Calculated properties

## V$_2$Pt$_3$S$_8$(100) in Pbam, orthorhombic, outermost layer S, subsurface Pt, S, S, V and S, from the bulk band edges
HSE06 results
IP: 5.45 eV

## Nb$_2$Ca$_2$O$_7$(110) in Cmc2$_1$, orthorhombic, outermost layer O, subsurface Nb and O, from the bulk band edges
HSE06 results
IP: 7.35 eV

## rock-salt NaBr in Fm-3m, (100) surface, ending in NaBr over NaBr, from the bulk band edges
HSE06 results
IP: 7.04 eV

## LuGdO$_3$(100) in Pnma, orthorhombic, outermost layer 2 O, subsurface GdO, from the bulk band edges
HSE06 results
IP: 6.50 eV

## Sn$_2$MnBa$_3$O$_9$(10$\bar{1}$0) in P$\bar{3}$m1, trigonal, outermost layer a half layer of O, subsurface BaSnO, 2 O and BaSnO, from the bulk band edges
HSE06 results
IP: 7.37 eV

## Ag2InAlTe4 in I-4, (101) surface, ending in Ag over Te and Ag, from the bulk band edges
HSE06 results
IP: 5.51 eV

## Ti$_4$Fe$_3$CaO$_{12}$(211) in Im$\bar{3}$, cubic, outermost layer O, subsurface O and O, from the bulk band edges
HSE06 results
IP: 6.31 eV

## CuAu-type GaInP$_2$(100), outermost layer GaP, subsurface InP, from the bulk band edges
HSE06 results
IP: 5.73 eV

## WSrBa$_2$O$_6$(11$\bar{1}$) in C2/m, monoclinic, outermost layer O, subsurface 2 Ba, from the bulk band edges
r²SCAN results
IP: 4.30 eV

## Cu2CdSiSe4 in I-42m, (103) surface, ending in Cu over Se, from the bulk band edges
HSE06 results
IP: 5.67 eV

## Li$_2$SnO$_6$H$_6$(010) in P2$_1$/c, monoclinic, outermost layer H, subsurface a half layer of Li$_2$O$_4$H$_2$, H, O and Sn, from the bulk band edges
HSE06 results
IP: 7.44 eV

## bunsenite (NiO), (210)-oriented surface, outermost layer NiO, subsurface NiO, from the bulk band edges
r2SCAN+U results
IP: 5.54 eV
experimental value: NiO (Fm-3m): ionisation energy 5.4 eV

## VCaO$_3$(001) in P$\bar{1}$, triclinic, outermost layer Ca, subsurface 3 O, from the bulk band edges
r2SCAN+U results
IP: 2.97 eV

## BiLa$_3$O$_7$(011) in Cmcm, orthorhombic, outermost layer 2 O, subsurface O and 2 O, from the bulk band edges
r²SCAN results
IP: 6.04 eV

## ZrHfO$_4$(211) in I4$_1$md, tetragonal, outermost layer O, subsurface Hf, O, O and Zr, from the bulk band edges
r²SCAN results
IP: 6.90 eV

## ZrHf$_7$O$_{16}$(101) in I$\bar{4}$m2, tetragonal, outermost layer 2 O, subsurface 2 O and 4 Hf, from the bulk band edges
r²SCAN results
IP: 7.57 eV

## GeSb4S7 in P21/m, (101) surface, ending in half a plane of S over half a plane of S and SbS, from the bulk band edges
HSE06 results
IP: 5.96 eV

## N$_2$H$_8$VOF$_4$(100) in Pna2$_1$, orthorhombic, outermost layer a half layer of H, subsurface NH$_2$ (out of NH$_2$V), O, 2 F (out of HF$_2$), H (out of HF$_2$), V (out of NH$_2$V), H, H, a half layer of H and H, from the bulk band edges
r2SCAN+U+rVV10 results
IP: 5.18 eV

## TbAl3Cl12 in P3112, (10-12) surface, ending in Cl over Cl and 2 Cl, from the bulk band edges
r2SCAN+rVV10 results
remark: 4f levels left out
IP: 8.23 eV

## monoclinic BiBaO$_3$(001) in C2/m, monoclinic, outermost layer a half layer of Bi, subsurface 2 O, from the bulk band edges
HSE06 results
IP: 3.80 eV

## LaNiBi in F-43m, (110) surface, ending in LaNiBi over LaNiBi, from the bulk band edges
r²SCAN results
IP: 3.47 eV

## Zn4P6N12Se in I-43m, (100) surface, ending in 4 N over 2 Zn, from the bulk band edges
HSE06 results
IP: 7.63 eV

## MgHg3Te4 in Pmn21, (110) surface, ending in MgTe over HgTe, from the bulk band edges
HSE06 results
IP: 5.45 eV

## Hf$_3$SiO$_8$(111) in P$\bar{4}$3m, cubic, outermost layer 3 O, subsurface O and Hf$_3$Si, from the bulk band edges
r²SCAN results
IP: 8.28 eV